{"formula": "rhombohedral LaAlO3", "sg": "No. 167", "case": "As-on-Al substitution (As_Al)", "xc": "r2SCAN", "Q_Bader(As), q = +2 [e]": 2.94, "Q_Bader(As), q = 0 [e]": 1.77}
{"formula": "amorphous Al2O3 with 7.2 OH/nm²", "case": "reaction [C4H12NSi]* + Mo(MeCp)(CO)2(NO) → [C4H12NSi]Mo(MeCp)(CO)(NO)* + CO (Mo(MeCp)(CO)2(NO) = dicarbonyl(methylcyclopentadienyl)(nitrosyl)molybdenum) at a full inhibitor layer of bis(dimethylamino)dimethylsilane (bound by SiMe2(NMe2)2 + H* → SiC4H12N* + C2H7N; 1.8 per nm²), supercell area of 1.11 nm²", "xc": "r2SCAN+rVV10", "remark": "not checked against measurements; an unconfirmed saddle; one patch of a glass that a learned potential made; the slab has a lower form", "transition-state energy relative to the separated reactants [eV]": 1.34, "activation barrier from the adsorbed state [eV]": 1.98}
{"formula": "amorphous MoO3 with 4.1 OH per nm² (a model of molybdenum's native oxide)", "case": "reaction OH* + BuSH → SBu* + H2O (BuSH = butanethiol), 1.46 nm² cell, gas at 10 Pa", "xc": "transition-state theory on r2SCAN+rVV10", "remark": "this method missed its lab check on sticking probabilities; one patch of a glass that a learned potential made; with estimated vibrations", "base-10 logarithm of the per-site net rate in s⁻¹ at 150 °C, assuming no competing reactions": -12.1, "base-10 logarithm of the per-site net rate in s⁻¹ at 250 °C, assuming no competing reactions": -9.3, "base-10 logarithm of the per-site net rate in s⁻¹ at 350 °C, assuming no competing reactions": -7.4, "base-10 logarithm of the per-site net rate in s⁻¹ at 450 °C, assuming no competing reactions": -6.0}
{"formula": "Pbca-phase HfO2:Sc (Sc on 6.25% of cation sites) with compensating vacancies on 1.56% and further uncompensated vacancies on 3.12% of O sites", "case": "relaxed lattice parameters and positions (zero stress), one Hf30Sc2O61 SQS, no configurational averaging", "xc": "HSE06 on r2SCAN+rVV10 geometries", "remark": "not checked against measurements", "energy relative to the polar orthorhombic Pca2_1 phase [meV per formula unit]": -8.1}
{"formula": "clean surface of InGaZnO4 in the amorphous phase", "case": "surface Zn atom (bonded to 3 O, and to Cl of the adsorbate; 1.7 Å below the adsorbate-free surface's top heavy atom) beside reacted SiH2Cl2 (split into ClH2Si (on O and Zn) and Cl (on Ga)), coverage 0.86 × 10¹⁴ cm⁻²", "xc": "PBEsol ΔSCF on r2SCAN+rVV10 geometries", "remark": "its lab check passed, but had no case like this; one small patch, and a learned potential made the glass; other products may be lower", "ΔBE(Zn 2p3/2) vs. the substrate peak [eV]": 0.51}
{"formula": "β-Si3N4", "sg": "P63/m", "case": "Hg on Si's site, net spin 1 μB at charge -1 and 0 μB at charge -2", "xc": "DD-r2SCAN", "ΔQ (-1/-2) [amu^½ Å]": 1.30, "maximum atomic displacement between charge states -1 and -2 [Å]": 0.09}
{"formula": "α-cristobalite SiO2(101) with 4.9 single silanols per nm²", "case": "cell's unreacted O-H bonds (5, held in place) around the step O-SiH2I* + H2O → O-SiH2(OH)* + HI (earlier: SiH2I2 binds at O-H and loses I as HI), 1.6 nm² cell", "xc": "PBEsol Born charges", "remark": "not checked against measurements; the product may have lower forms; rough, from few k-points", "total stretching-mode intensity I_IR after the reaction step (surface-normal field) [km/mol]": 31}
{"formula": "gas-phase reaction HfCpCl3 + SiH3NHSiH3 → Hf(N(SiH3)2)CpCl2 + HCl", "case": "second reactant: a molecular model of an imide bridge; surface modeled: silicon nitride", "xc": "transition-state theory with Eckart tunneling on ωB97M-V//ωB97X-D3(BJ)", "remark": "not checked against measurements", "base-10 logarithm of the high-pressure-limit probability of reaction per collision at 100 °C": -17.4, "base-10 logarithm of the high-pressure-limit probability of reaction per collision at 200 °C": -15.3, "base-10 logarithm of the high-pressure-limit probability of reaction per collision at 300 °C": -13.9, "base-10 logarithm of the high-pressure-limit probability of reaction per collision at 400 °C": -12.9}
{"formula": "gas-phase formation of GeCl3N(CH3)2 and SiH3Cl from GeCl4 and SiH3N(CH3)2 via ligand exchange", "xc": "PW6B95-D3(BJ)//ωB97X-D3(BJ)", "remark": "not checked against measurements", "molar reaction enthalpy Δ_rH at T = 298 K [kJ mol⁻¹]": -9.4}
{"formula": "As2Se3", "sg": "C2/m", "case": "interstitial F", "xc": "DD-RSH-CAM", "remark": "a lower state may be missing; this method missed its lab check", "(+1/-1) defect level above the top of the valence band [eV]": 0.32, "(+1/-1) defect level below the bottom of the conduction band [eV]": 0.61}
{"formula": "interstitially incorporated Pt in amorphous W2N", "case": "starting positions at the largest voids, after relaxation, mean over sites", "xc": "RPBE on r2SCAN geometries", "remark": "not checked against measurements; a learned potential made the glass", "formation energy with μ_Pt = E(bulk Pt) [eV]": 0.21}
{"formula": "aqueous cleavage of the Si-C bond of Si(OH)2-CH2 in the ring Si(OH)2CH2(SiH2CH2)2 (a cluster model of SiC or SiCO) by F⁻", "case": "with 3 extra explicit water molecules and 1 M etchant, via an associative route", "xc": "r2SCAN-D4/SMD//B3LYP-D4", "remark": "this method missed its lab check", "activation free energy at 25 °C (largest rise from the reactants or any earlier minimum) [kJ mol⁻¹]": 136.9, "log10 of the per-bond transition state theory rate in s⁻¹ at 25 °C in 1 M etchant": -11.2}
{"formula": "gaseous ClCN⁺", "case": "doublet, cation of: cyanogen chloride", "xc": "ωB97X-D3(BJ)", "vibrational zero-point energy [eV]": 0.228}
{"formula": "YAl3N4", "sg": "No. 8", "case": "Mo-on-Y substitution (Mo_Y), alloy with ordered site occupancies", "xc": "HSE06", "remark": "less sure for a partly filled d or f shell; the host's gap may be too narrow", "(+3/+2) defect level above the top of the valence band [eV]": 1.01, "(+3/+2) defect level below the bottom of the conduction band [eV]": 2.73, "(+2/+1) defect level above the top of the valence band [eV]": 1.92, "(+2/+1) defect level below the bottom of the conduction band [eV]": 1.82, "(+1/0) defect level above the top of the valence band [eV]": 2.89, "donor ionization energy (+1/0) [eV]": 0.85}
{"formula": "clean W(110)", "case": "reaction [S]* + Ta(NMe2)5 → NMe2* + [S]Ta(NMe2)4 (Ta(NMe2)5 = pentakis(dimethylamido)tantalum) at a full inhibitor layer of butanethiol (bound by BuSH → C4H9* + S* + ½ H2; 2.7 per nm²), 1.48 nm² periodic slab, gas held at 10 Pa", "xc": "transition-state theory on r2SCAN+rVV10", "remark": "not checked against measurements; with estimated vibrations", "base-10 logarithm of the per-site net rate in s⁻¹ at 150 °C, assuming no competing reactions": -38.2, "base-10 logarithm of the per-site net rate in s⁻¹ at 250 °C, assuming no competing reactions": -30.5, "base-10 logarithm of the per-site net rate in s⁻¹ at 350 °C, assuming no competing reactions": -25.2}
{"formula": "Ba-doped monoclinic ZrO2 (P21/c) with Ba on 6.25% of cation sites and charge-compensating vacancies on 3.12% of O sites", "case": "coherent with the (111) plane of the polar phase at +2% biaxial strain, in its own most stable orientation, one SQS supercell (Zr30Ba2O62)", "xc": "r2SCAN+rVV10", "effective coordination number around Ba": 6.3, "average bond length l_av of Ba [Å]": 2.604, "effective coordination number around Zr": 6.5, "average bond length l_av of Zr [Å]": 2.136, "effective coordination number around O": 3.2, "average bond length l_av of O [Å]": 2.136}
{"formula": "c-Si", "case": "B-Fe pair (B_Si–Fe_i), charge 0, spin 3/2, about C3v symmetry, nucleus: B with 4 Si at 2.07 to 2.13 Å and 1 Fe at 2.26 Å, part of the defect, 2.26 Å from the atom with the most spin", "xc": "HSE06", "remark": "in a test radical the isotropic part was over 25% off the all-electron value", "boron-11 hyperfine tensor eigenvalue closest to zero [MHz]": -3.01, "principal ¹¹B hyperfine coupling constant with the second-largest absolute value [MHz]": -5.97, "largest-magnitude principal value of the ¹¹B hyperfine tensor [MHz]": -5.97, "core polarisation term of the ¹¹B isotropic HFCC [MHz]": -0.69}
{"formula": "reaction OsOCl3(g) + e⁻ → OsCl3⁺(g) + O(g) + 2e⁻", "xc": "PBE0-D3(BJ)//ωB97X-D3(BJ)", "remark": "not checked against measurements", "thermochemical threshold at 0 K [eV]": 13.79}
{"formula": "rutile GeO2", "sg": "No. 136", "case": "Mg interstitial defect (Mg_i)", "xc": "HSE06 + a hydrogenic model with r2SCAN's band mass", "remark": "a lower state may be missing; the host's gap may be too narrow; this method missed its lab check", "(+2/+1) defect level above the top of the valence band [eV]": 3.72, "(+2/+1) defect level below the bottom of the conduction band [eV]": 0.09, "(+1/0) defect level above the top of the valence band [eV]": 3.78, "donor ionization energy (+1/0) [eV]": 0.02}
{"formula": "P(OEt)3 adsorbed on bare Cu(111)", "case": "coverage 0.67 per nm², intact", "xc": "vdW-DF2", "remark": "the same calculation in r2SCAN+rVV10 missed its lab check", "adsorbate binding energy E_b (more negative = stronger binding) [eV]": -1.08}
{"formula": "Ca-doped monoclinic Hf0.5Zr0.5O2 (P21/c) with Ca on 6.25% of cation sites and charge-compensating vacancies on 3.12% of O sites", "case": "relaxed lattice parameters and positions (zero stress), one Hf15Zr15Ca2O62 SQS, no configurational averaging", "xc": "LDA", "direction-averaged clamped-strain static permittivity": 17.9, "lowest principal static κ at fixed strain": 14.9, "ε_2^S (static, ε_1^S ≤ ε_2^S ≤ ε_3^S, principal values)": 18.8, "highest principal static k value at fixed strain": 19.9}
{"formula": "Se-substitutional Fe in freestanding ML 2H-MoSe2", "xc": "r2SCAN+rVV10", "remark": "not checked against measurements", "formation energy when neutral (from bcc Fe and solid Se) [eV]": 3.84}
{"formula": "HgPt2Se3", "sg": "No. 164", "case": "cell and coordinates from the r²SCAN meta-GGA", "xc": "PBEsol", "mean Fermi velocity v_F [×10⁵ m/s]": 4.99}
{"formula": "Zr2PbC", "sg": "No. 194", "case": "cell and coordinates from the r²SCAN meta-GGA", "xc": "LAK", "ballistic conductance per unit area across the (0001) plane [×10¹⁵ S/m²]": 0.270, "ballistic conductance per unit area across the (10-10) plane [×10¹⁵ S/m²]": 0.628, "ballistic conductance per unit area across the (11-20) plane [×10¹⁵ S/m²]": 0.627, "ballistic conductance per unit area across the (10-11) plane [×10¹⁵ S/m²]": 0.622}
{"formula": "F occupying the oxygen site in amorphous 2:1:2 In-Ga-Zn oxide", "case": "nearest neighbors of the original O atom: Zn (1.88 Å), Ga (2.07 Å), In (2.16 Å), In (2.34 Å)", "xc": "HISS", "remark": "a learned potential made the glass; not checked against measurements; one site in one model", "incorporation energy of ½F2 into the O vacancy (initial charge 0, final charge +1, Fermi energy at the CBM, negative if exothermic) [eV]": -4.90, "incorporation energy of ½F2 into the O vacancy (initial charge +2, final charge +1, Fermi energy at the CBM, negative if exothermic) [eV]": -4.58}
{"formula": "the gas-phase protolysis WCl6 + HCOOH → W(HCOO)Cl5 + HCl", "xc": "CCSD(T)//ωB97X-D3(BJ)", "remark": "the same calculation in ωB97M-V missed its lab check on activation energies; part of the path wasn't followed, so the barrier may be higher; its basis overbinds saddles with such heavy atoms, so the barrier is probably too low", "enthalpy of activation at 298 K (singlet pathway, from separated reactants) [kJ mol⁻¹]": 89.9}
{"formula": "Os", "sg": "P63/mmc", "xc": "PBEsol on rescaled r2SCAN geometries", "remark": "not checked against measurements", "ballistic conductance per cross-sectional area of the bulk crystal for [11-20] transport at 300 K [×10¹⁵ S/m²]": 1.19}
{"formula": "the aqueous cleavage of the Si-O bond of Si(OH)3-OSi(OH)3 (a cluster model of SiO2) by HF with acetic acid", "case": "3 further explicit waters, etchant at 1 mol/L, its parts already together, associative path", "xc": "ωB97M-V/SMD//B3LYP-D4", "remark": "this method missed its lab check", "Gibbs free energy of the product complex relative to the separated reactants at 25 °C [kJ mol⁻¹]": 4.0}
{"formula": "reaction Rh(Me-amd)(CO)2* → Rh(Me-amd)(CO)* + CO* on Al/Rh-terminated RhAl(110)", "case": "Me-amd: N,N'-dimethylacetamidinate", "xc": "rev-vdW-DF2", "remark": "this method missed its lab check", "intrinsic activation energy of the surface step, from the adsorbed reactant [eV]": 0.53, "transition-state energy referenced to the vapor-phase reactant [eV]": -2.50}
{"formula": "amorphous oxide with a metal composition of In:Ga:Zn = 3:1:1", "case": "Ga atom (bonded to 5 O; to 4 O without the defect; 3.63 Å from the defect) at an O vacancy holding one H (charge -1; as H on metal; the missing O was bonded to 2 In and 1 Ga; nearest metals Ga at 1.9 Å, In at 2.2 Å, In at 2.5 Å, In at 3.5 Å and In at 3.7 Å)", "xc": "r2SCAN", "remark": "not checked against measurements; a learned potential made the glass; it may ionize in a larger cell; metals trap two of the electrons, and in HSE06 such forms are almost never as stable as charge +1; without the cell's charged background, about 0.2 eV higher per unit of positive charge; with the core hole its sign may differ", "initial-state Ga 1s binding energy relative to the average for gallium in the defect-free film [eV]": -0.19, "ΔE_B(Ga 1s, initial state) with respect to the same site in the defect-free cell [eV]": -0.15}
{"formula": "aqueous conversion of [TiF(H2O)5]²⁺ (octahedral, doublet) to [TiF(H2O)6]²⁺ (pentagonal bipyramidal, doublet)", "case": "balanced with H2O(l)", "xc": "r2SCAN-D4/SMD//B3LYP-D4 with no outer waters", "remark": "not checked against measurements", "change in standard Gibbs free energy at 25 °C [kJ mol⁻¹]": 25.8}
{"formula": "one cesium atom on an unsupported, defect-free monolayer of 1H-WS2", "case": "at the preferred binding site", "xc": "r2SCAN+rVV10", "vertical distance from the sheet midplane [Å]": 4.41, "net atomic charge of Cs from Bader analysis [e]": 0.91, "minimum Cs–S distance [Å]": 3.41}